Compound  Space group  Theory  Result
bismuth scandium sulfide BiScS3  P2_1/m  r²SCAN  density 4.499 g/cm³; average nearest-neighbor distance 2.600 Å; cell length a 6.456 Å; lattice parameter b 3.825 Å; unit-cell edge length c 10.55 Å; mean bond length between the Sc site and its 6 nearest neighbours 2.596 Å
magnesium tin nitride MgSnN2  R3m  r²SCAN  density 5.049 g/cm³; average nearest-neighbor distance 2.045 Å; cell length a 3.406 Å; unit-cell edge length c 16.79 Å; mean radius of the first coordination shell around the tin site 1.990 Å
Al2Mn2SiGe  Imma  r²SCAN  density 5.090 g/cm³; average nearest-neighbor distance 2.478 Å; cell length a 5.401 Å; lattice parameter b 5.402 Å; unit-cell edge length c 11.83 Å; avg. distance from Ge to its 9 NNs 2.605 Å
Cd2HgZnSTe3  Amm2  r²SCAN  density 6.067 g/cm³; average nearest-neighbor distance 2.651 Å; cell length a 4.415 Å; lattice parameter b 8.954 Å; unit-cell edge length c 12.54 Å; avg. distance from Cd to its 4 NNs 2.765 Å
Sr-Zn-Ag-Ga compound SrZn2AgGa  I4mm  r²SCAN  density 6.269 g/cm³; average nearest-neighbor distance 2.732 Å; cell length a 4.418 Å; unit-cell edge length c 10.75 Å; mean bond length between the Ag site and its 5 nearest neighbours 2.649 Å
LuRu2P2  I4/mmm  PBEsol  density 9.787 g/cm³; average nearest-neighbor distance 2.456 Å; cell length a 3.996 Å; unit-cell edge length c 9.332 Å; mean bond length between the Lu site and its 16 nearest neighbours 3.060 Å
cadmium yttrium nitride CdY3N  Pm-3m  PBEsol  density 6.020 g/cm³; average nearest-neighbor distance 2.582 Å; cell length a 4.769 Å; mean bond length between the Cd site and its 12 nearest neighbours 3.372 Å
Ta4Nb2Mo5W  I4/mmm  r²SCAN  density 13.06 g/cm³; average nearest-neighbor distance 2.784 Å; cell length a 4.554 Å; unit-cell edge length c 19.29 Å; avg. distance from Mo to its 8 NNs 2.787 Å; avg. distance from W to its 8 NNs 2.789 Å